At the HISS level, BaSrTi2N4 (space group I-4) (remark: doubtful: it includes the strain energy of another functional's geometry) shows an excess enthalpy over a mechanical mixture of I-42d BaTiN2 and I-42d SrTiN2 of 14.69 meV atom⁻¹.